DFT results

formula; symmetry; system; functional; remark; result
BaMg2AuZn; No. 107; neutral antisite Ba on the Mg sublattice, 25-site supercell; HISS; -; N(E) within ~0.4 eV of E_F 0.547 states/eV per atom
Y2Pd2Ga; P4/mbm; neutral Pd vacancy, 30-atom cell; r2SCAN; -; "average outward relaxation of the first-neighbor shell around the defect -0.014 Å; maximum host-atom displacement 0.159 Å"
double perovskite Ca2FeMoO6; -; (010) facet, 5.5 Å thick layer; r2SCAN; -; highest spin moment of any atom 3.488 μB
Ge3Se2Te; No. 11; (010) facet, 6.1 Å thick layer; LDA; -; ionization energy 4.83 eV
Y5Ir2; No. 2; -; r2SCAN; -; N(E) within ~0.4 eV of E_F 0.937 states/eV per atom
TaV2Co5; No. 139; -; MACE-MPA-0 (machine-learned potential); -; atomic volume 12.0 Å³ per atom
BaPt4In6; No. 187; neutral antisite In on the Pt sublattice (8-fold site), 33-atom supercell, referenced to the pure elements; r2SCAN; -; ΔE_f 1.18 eV
Cr2AlC; No. 166; (11-20) facet, 4.2 Å thick layer; LDA; -; net magnetization 1.00 Bohr magnetons per atom
ZrSiO4; No. 141; Rh-on-Si substitution, dopant: Rh, 25%; r2SCAN; -; "total spin magnetic moment of the cell 1 μB; highest spin moment of any atom 0.506 μB"
Ga3Al3As2Sb4; No. 25; -; r2SCAN; -; "computed widest DOS gap near the Fermi level E_F 0.458 eV; computed gap between the highest occupied and lowest unoccupied levels 0.458 eV"
Cu3Ga3S4O2; No. 2; -; PBEsol; -; avg. distance from S to its 4 NNs 2.343 Å
CsCuZnSe2; Cmme; neutral Se-on-Cu antisite, 30-atom cell; LDA; doubtful; "total spin magnetic moment of the cell 0.336 μB; highest spin moment of any atom 0.097 μB"
Ta3Mo2; No. 139; (110) facet, 4.5 Å thick layer; r2SCAN; -; surface energy σ 2.82 J/m^2
CuTa2O6; No. 44; (100) facet, 8.5 Å thick layer; HSEsol; -; ionization energy 8.09 eV
Cd3ZnTe4; No. 6; neutral Cd monovacancy (site 1 of 3), 32-site supercell; PBEsol+D3; doubtful: the moment doesn't fit the electron count, so bands are partly filled on this k-mesh; "total spin magnetic moment of the cell 0.794 μB; highest spin moment of any atom 0.190 μB"
Ca3Sc3ZnS8; No. 166; -; r2SCAN; -; "cell parameter a 7.533 Å; unit-cell parameter c 19.17 Å"
Mg2AlGa3S4Se4; P1; -; HSE06; -; conduction-band effective mass 0.25 m0
CdHg3S2Te2; R3m; (11-20) surface, 10.9 Å film; MACE-MPA-0+D3(BJ) (machine-learned potential); -; surface energy σ 0.24 J/m^2
TiVAl2; No. 123; neutral vanadium monovacancy, 36-site supercell; HSE06; -; N(E) within ~0.4 eV of E_F 0.472 states/eV per atom
AlHfNbO6; No. 102; (100) facet, 9.3 Å thick layer; MACE-MPA-0 (machine-learned potential); -; surface energy σ 0.99 J/m^2
TiSn2S6; No. 162; sheet, layer count 2; rev-vdW-DF2; -; cleavage energy E_cl 0.25 J/m^2
PtBiSb; No. 198; (001) facet, 13.2 Å thick layer; r2SCAN; -; surface energy σ 0.69 J/m^2
Ti5Nb3CN7; No. 8; -; r2SCAN; -; "cell parameter a 6.081 Å; lattice parameter b 8.648 Å; unit-cell parameter c 6.116 Å"
Cu2GeTeSe2; No. 36; -; r2SCAN; -; "onset of the high-absorption region (α ≥ 10/μm) 1.087 eV; spectral reflectance at 589 nm 35.59 %; index of refraction at 589 nm 3.226; extinction coefficient k at 589 nm 1.474; index of refraction at 193 nm 2.085; extinction coefficient k at 193 nm 1.778"